When C₈H₆F₃NO (P1̄) is calculated with TASK, the calculated VBM–CBM gap is 4.28 eV.